## Ca3FeNb2O9 [P-3m1, no. 164], at 3 GPa
hybrid DFT (HSE06) results
density of states within about 0.4 eV of the Fermi energy: 0.049 states/eV per atom
spin polarization around the Fermi energy: -97.05 %
largest local spin magnetic moment μ_spin: 3.645 Bohr magnetons

## Cr3AlN2 [P63/mmc]
DFT (r2SCAN) results
density of states within about 0.4 eV of the Fermi energy: 0.419 states/eV per atom
spin polarization around the Fermi energy: 6.09 %
isotropic shear modulus μ (Hill approximation): 131.1 GPa
isotropic Young's modulus in the Voigt–Reuss–Hill (VRH) scheme: 316.5 GPa
stiffness matrix element C11: 360.9 GPa
stiffness matrix element C12: 90.32 GPa

## InSe2Y [Cmme, no. 67]
DFT (r2SCAN) results
density of states within about 0.4 eV of the Fermi energy: 0.149 states/eV per atom

## CaCu2O3 [Pmmn], +0.5% biaxial strain in the (001) plane
DFT (LDA) results
density of states within about 0.4 eV of the Fermi energy: 0.283 states/eV per atom